Simulation summary

We ran HSE06+D3 on a nanosheet of Bi2Se2Te in R3m (N = 2 layers) (remark: doubtful) and found that its EA is 4.39 eV.

When the (100) surface of MoCoNi2Si5 in Imm2 (5.7 Å film) is calculated with LDA, the theoretical electronic band gap is 0.00 eV.

When 1T-NbSe2 is calculated with rVV10, the D(E) averaged from about 0.4 eV below to about 0.4 eV above EF is 0.566 states/eV per atom.

When MnCo5 in Amm2 is calculated with r2SCAN, the magnetic moment is 1.92 Bohr magnetons per atom.